DFT results

## iron aluminum silicide Fe5AlSi4 in P212121
r2SCAN results
largest atomic moment: 1.56 μB
magnetisation: 0.67 T
size of the spin polarisation at Fermi level: 69 %
lead of parallel spins over the best other order: 19 meV per magnetic atom

## niobium vanadium indium carbide NbVIn2C in R3m
PET-OMat, on slabs that it relaxed and DFT didn't results
mean surface energy of the equilibrium shape, from slabs that a learned potential alone relaxed: 0.96 J/m²
share of the equilibrium shape on its main form of face, from slabs that a learned potential alone relaxed: 56 %
flatness of the equilibrium shape, from slabs that a learned potential alone relaxed: 1.69
elongation of the equilibrium shape, from slabs that a learned potential alone relaxed: 1
sphericity of the equilibrium shape, from slabs that a learned potential alone relaxed: 0.81

## InAs–GaAs alloy (47% GaAs) doped with Zn to 10^19.3 cm⁻³, grown at 600 °C, anion share 0.85 and a hydrogen partial pressure of 10^−1 bar, with a post-growth anneal at 400 °C
HSE (33% exact exchange) defect and phase energies with PBEsol corrections in mass action results
log10 of the solubility per cm³: 19.01
supersaturation: 0.103 eV

## zirconium tin tungsten sulfide ZrSnW2S6 in P63/m
r2SCAN results
magnetic moment: 0.00 μB per atom

## Li2MgCl4 in Cmmm
r2SCAN results
formation energy: -2.11 eV per atom

## Ba2Pt intermetallic in R-3m
r2SCAN+rVV10 results
magnetic moment: 0.00 μB per atom

## CaLa2Ir2 intermetallic in Cmmm, (010) surface
r2SCAN+rVV10 results
surface energy: 0.69 J/m²

## barium beryllium germanide BaBe2Ge2 in I4/mmm, (001) surface
PBE results
surface energy: 0.72 J/m²

## lithium hexafluoroplumbate (Li2PbF6) in R-3
r2SCAN+rVV10 results
hole mass in the heaviest direction: 12.7 mₑ
holes' distance to the next band at their edge: 0.19 eV
electrons' least distance to the next band, among the states near their edge: 5.00 eV
holes' least distance to the next band, among the states near their edge: 0.02 eV

## MgPd2Ga2Sn intermetallic in R3m
r2SCAN results
magnetic moment: 0.00 μB per atom

## ClNd2O2P in P21/m
r2SCAN results
density: 5.57 g/cm³
energy above competing phases: 52 meV/atom

## GaSb:Be (N_Be = 10^18.85 cm⁻³, T_growth = 700 °C, anion share = 0.54)
VASP (PBEsol) results
log10 of the holes per cm³: 19.55
acceptor level: 0.0100 eV
log10 of the compensating charge per cm³: 14.93
log10 of the solubility per cm³: 20.41
supersaturation: -0.554 eV

## Si: the Si(001) surface with 1 F, 1 Ge and 1 H added, and 1 Si removed, structure a2f45d
r2SCAN results
energy from the start: -4.48 eV

## La3CO2 in P-3m1
r2SCAN+rVV10 results
surface energy of the lowest termination of the easiest face: 0.49 J/m²
work function of the lowest termination of the easiest face: 3.46 eV

## CaBe2P2 in P-3m1, (0001) surface
r2SCAN+rVV10 results
surface energy: 0.83 J/m²

## InAs-based alloy (GaAs fraction: 47%, dopant: Zn, doping level: 10^19.3/cm³, growth temp.: 500 °C, anion share: 0.8)
VASP (PBEsol) results
log10 of the holes per cm³: 19.30
acceptor level: 0.0181 eV
log10 of the solubility per cm³: 20.34
supersaturation: -0.380 eV

## TiN on nitride planes Al·Al·Al·Al·Al·Al·Al·Al·Al·Ga on GaN at −2.2% strain, In in channel plane 4
PBEsol results
remark: planes in order from the GaN
sheet density: 21.3 10¹²/cm²
mean barrier height: 1.91 eV
least buckling of a nitride plane: 0.60 Å
depth of the electron gas: 7.89 Å
subband splitting: 1.16 eV

## BiClO2Zn in P21/m
r2SCAN+D4 results
volume: 17.3 Å³ per atom

## HfO2: polar orthorhombic HfO2 with 1 N added and 3 O removed, in charge state −1, structure 3508c7
Our DFT code (PBEsol) results
energy from the start: -0.37 eV

## B2K3Nb3O12 (10-10) in P31m
r2SCAN+rVV10 results
surface energy: 1.17 J/m²

## lithium lead chloride LiPbCl3 in R3c
r2SCAN+rVV10 results
magnetic moment: 0.00 μB per atom

## HN3Th2 in P3m1
r2SCAN+rVV10 results
density: 9.93 g/cm³
energy above competing phases: 4 meV/atom
cohesive energy: 6.49 eV/atom
measured: HN3Th2 (monoclinic): density = 9.76 g/cm³ (powder, X-ray density)

## ThNiCuGe2 in P4/nmm
r2SCAN results
formation energy: -0.64 eV per atom

## RbBaH3 in R-3
HSE06 results
calculated band gap: 3.80 eV